PBEsol run on HfGeO₄ (Cmmm) finished: E_f = -2.60 eV/atom
LDA run on ReWS₄ (P6̄m2) (remark: doubtful: it includes the strain energy of another functional's geometry) finished: E_f = -0.74 eV/atom
PBEsol run on 4H-SiC (P6₃mc), initial symmetry P63mc, configuration 1 (remark: doubtful: it includes the strain energy of another functional's geometry) finished: E_f = -0.27 eV/atom [experimental value: formation enthalpy -0.345 eV/atom (4H)]
PBEsol run on Sn₂HfZrO₆ (P4/mmm) finished: E_f = -2.43 eV/atom
PET-OMAD-S (machine-learned potential) run on TlSe (I4/mcm) finished: E_f = -0.24 eV/atom [experimental value: TlSe (α, I4/mcm): formation enthalpy -61 kJ/mol, or -0.316 eV/atom (298.15 K, electrochemical cell)]
MACE-MPA-0 (machine-learned potential) run on Sc₂InGaO₆ (R3), R3-ordered, unlike-pair fraction 12% finished: E_f = -2.74 eV/atom
PBE run on Cd₃Zn₃STe₅ (Cm) (remark: doubtful: it includes the strain energy of another functional's geometry) finished: E_f = -0.46 eV/atom
PBE run on TaVO₅ (I4mm) finished: E_f = -2.44 eV/atom